First-principles data

DFT (LDA) run on InGaAl2S4Se2 [Cm] (remark: doubtful: it includes the strain energy of another functional's geometry) finished: energy of mixing from InAlS2Se and GaAlS2Se in the Cmc21 structure = 4.700 meV/atom